Computed values

* cubic perovskite thallium manganese chloride, O dopant on a Cl site, 1 in 18: hybrid DFT (HSE06) calculated width of the largest electronic gap close to EF 2.931 eV, calculated occupied-unoccupied gap 2.931 eV, net magnetic moment of the simulation cell (spin only) 1 μB, max. atomic spin moment ms 4.553 μB
* rhombohedral RhLiNa2Cl6 (R3), neutral Rh antisite on the Na site (site 2 of 2), 30-atom cell: optB88-vdW net magnetic moment of the simulation cell (spin only) 2 μB, max. atomic spin moment ms 0.758 μB